optB88-vdW//rev-vdW-DF2 run on CH₃C(CH)N* + O* → CH₃C(C)N* + OH* on Mo(321) (remark: not checked against measurements) finished: reaction energy (each species adsorbed separately) = 0.58 eV
r2SCAN+rVV10 run on Ru (0001), bare, reaction HfCp(NMe2)3 → Hf(C5H5)(NMe2)2* + NMe2* (HfCp(NMe2)3 = (cyclopentadienyl)tris(dimethylamido)hafnium) at a full inhibitor layer of acetylacetone (enol) (bound by Hacac → C5H7O2* + ½ H2; 2.5 per nm²), 1.57 nm² surface unit cell (remark: not checked against measurements; the inhibitors move aside, over an unknown barrier) finished: reaction energy (from the separated reactants to the adsorbed products) = 0.04 eV